According to DFT (PBEsol), ScPt₂Cd [#119] (lattice fixed to that of ScPt₂In) has a ρph(300 K) in the ab plane of 10.54 μΩ-cm, a ρph(300 K) along c of 11.80 μΩ-cm, an electron-phonon interaction constant lambda of 0.195 and a mean free path of electrons at 300 K of 15.60 nm.
At the r2SCAN meta-GGA level, Hf₂GaC [#166] shows a ρph(300 K) in the ab plane of 13.57 μΩ-cm, a ρph(300 K) along c of 44.68 μΩ-cm, an electron-phonon interaction constant lambda of 0.317 and a mean free path of electrons at 300 K of 10.00 nm.
According to r2SCAN meta-GGA, HfCu₂Si₂ [#139] has a ρph(300 K) in the ab plane of 24.12 μΩ-cm, a ρph(300 K) along c of 33.20 μΩ-cm, an electron-phonon interaction constant lambda of 0.291 and a mean free path of electrons at 300 K of 13.03 nm.
According to r2SCAN meta-GGA, LaAgSb [#194] has a ρph(300 K) in the ab plane of 150.9 μΩ-cm, a ρph(300 K) along c of 104.8 μΩ-cm, an electron-phonon interaction constant lambda of 0.964 and a mean free path of electrons at 300 K of 1.526 nm.
At the r2SCAN meta-GGA level, Nb₂PtPd [#139] (lattice fixed to that of Nb₂PtNi) shows a ρph(300 K) in the ab plane of 9.295 μΩ-cm, a ρph(300 K) along c of 8.506 μΩ-cm, an electron-phonon interaction constant lambda of 0.361 and a mean free path of electrons at 300 K of 9.476 nm.
At the DFT (PBEsol) level, Nb3Mo3PtAl [R3] (remark: doubtful) shows a ρph(300 K) in the ab plane of 229.7 μΩ-cm, a ρph(300 K) along c of 199.8 μΩ-cm, an electron-phonon interaction constant lambda of 1.594 and a mean free path of electrons at 300 K of 0.752 nm.
At the DFT (PBEsol) level, Ba₄GeP [#123] (remark: doubtful) shows a ρph(300 K) in the ab plane of 93.04 μΩ-cm, a ρph(300 K) along c of 107.9 μΩ-cm, an electron-phonon interaction constant lambda of 0.324 and a mean free path of electrons at 300 K of 3.698 nm.
At the r2SCAN meta-GGA level, Mg₂Sc₂Pt₃ [#166] shows a ρph(300 K) in the ab plane of 14.99 μΩ-cm, a ρph(300 K) along c of 18.78 μΩ-cm, an electron-phonon interaction constant lambda of 0.234 and a mean free path of electrons at 300 K of 10.30 nm.
At the r2SCAN meta-GGA level, Ti₃AlN₂ MAX phase shows a ρph(300 K) in the ab plane of 67.23 μΩ-cm, a ρph(300 K) along c of 77.06 μΩ-cm, an electron-phonon interaction constant lambda of 0.566 and a mean free path of electrons at 300 K of 3.419 nm.
According to r2SCAN meta-GGA, L11 PdPt [R-3m] has a ρph(300 K) in the ab plane of 9.608 μΩ-cm, a ρph(300 K) along c of 10.62 μΩ-cm, an electron-phonon interaction constant lambda of 0.448 and a mean free path of electrons at 300 K of 6.661 nm.
According to DFT (PBEsol), YScZr [#107] (remark: doubtful) has a ρph(300 K) in the ab plane of 92.20 μΩ-cm, a ρph(300 K) along c of 150.9 μΩ-cm, an electron-phonon interaction constant lambda of 1.356 and a mean free path of electrons at 300 K of 1.405 nm.
At the DFT (PBEsol) level, LaRuGe [#194] shows a ρph(300 K) in the ab plane of 50.44 μΩ-cm, a ρph(300 K) along c of 68.58 μΩ-cm, an electron-phonon interaction constant lambda of 0.667 and a mean free path of electrons at 300 K of 3.038 nm.
At the r2SCAN meta-GGA level, BaLaPd2P2 [P-3m1] shows a ρph(300 K) in the ab plane of 16.35 μΩ-cm, a ρph(300 K) along c of 874.6 μΩ-cm, an electron-phonon interaction constant lambda of 0.275 and a mean free path of electrons at 300 K of 11.84 nm.
According to r2SCAN meta-GGA, CaAuSi₃ [#107] has a ρph(300 K) in the ab plane of 19.85 μΩ-cm, a ρph(300 K) along c of 72.52 μΩ-cm, an electron-phonon interaction constant lambda of 0.655 and a mean free path of electrons at 300 K of 6.664 nm.
According to DFT (PBEsol), NbNiB [P-62m] (remark: doubtful) has a ρph(300 K) in the ab plane of 107.7 μΩ-cm, a ρph(300 K) along c of 73.48 μΩ-cm, an electron-phonon interaction constant lambda of 0.200 and a mean free path of electrons at 300 K of 6.654 nm.
Experiment gives In (I4/mmm) a resistivity of 8.3 μΩ cm (tetragonal, single crystal, in the basal plane, 298 K), a resistivity of 8 μΩ cm (tetragonal, single crystal, along c, 298 K) and an electron–phonon coupling constant of 0.81 (empirical value). At the r2SCAN meta-GGA level, In [I4/mmm] shows a ρph(300 K) in the ab plane of 10.55 μΩ-cm, a ρph(300 K) along c of 11.55 μΩ-cm, an electron-phonon interaction constant lambda of 1.235 and a mean free path of electrons at 300 K of 7.079 nm.
According to r2SCAN meta-GGA, CaMgPd₂Zn [#119] has a ρph(300 K) in the ab plane of 8.362 μΩ-cm, a ρph(300 K) along c of 7.826 μΩ-cm, an electron-phonon interaction constant lambda of 0.202 and a mean free path of electrons at 300 K of 18.95 nm.
At the DFT (PBEsol) level, Ru2Al3 [I4/mmm] shows a ρph(300 K) in the ab plane of 6.700 μΩ-cm, a ρph(300 K) along c of 22.70 μΩ-cm, an electron-phonon interaction constant lambda of 0.167 and a mean free path of electrons at 300 K of 21.41 nm.
At the r2SCAN meta-GGA level, CaMgPd₂Ga₂ [#164] shows a ρph(300 K) in the ab plane of 10.81 μΩ-cm, a ρph(300 K) along c of 43.97 μΩ-cm, an electron-phonon interaction constant lambda of 0.542 and a mean free path of electrons at 300 K of 9.561 nm.
According to r2SCAN meta-GGA, TiWAu [P-3m1] has a ρph(300 K) in the ab plane of 64.10 μΩ-cm, a ρph(300 K) along c of 35.72 μΩ-cm, an electron-phonon interaction constant lambda of 0.624 and a mean free path of electrons at 300 K of 2.920 nm.
At the DFT (PBEsol) level, HfZrSi₂As₂ [#99] (lattice fixed to that of HfZrGe₂As₂) shows a ρph(300 K) in the ab plane of 16.04 μΩ-cm, a ρph(300 K) along c of 72.44 μΩ-cm, an electron-phonon interaction constant lambda of 0.459 and a mean free path of electrons at 300 K of 7.701 nm.
At the DFT (PBEsol) level, TiTaN [P4/mmm] shows a ρph(300 K) in the ab plane of 17.56 μΩ-cm, a ρph(300 K) along c of 19.41 μΩ-cm, an electron-phonon interaction constant lambda of 0.314 and a mean free path of electrons at 300 K of 8.708 nm.
Experiment gives Ag2Al (P63/mmc) a resistivity of 29.7 μΩ cm (298 K). According to r2SCAN meta-GGA, Ag2Al [P-62m] has a ρph(300 K) in the ab plane of 6.150 μΩ-cm, a ρph(300 K) along c of 10.71 μΩ-cm, an electron-phonon interaction constant lambda of 0.289 and a mean free path of electrons at 300 K of 19.30 nm.
At the r2SCAN meta-GGA level, ScZrSnC [P63mc] shows a ρph(300 K) in the ab plane of 12.20 μΩ-cm, a ρph(300 K) along c of 190.7 μΩ-cm, an electron-phonon interaction constant lambda of 0.197 and a mean free path of electrons at 300 K of 13.87 nm.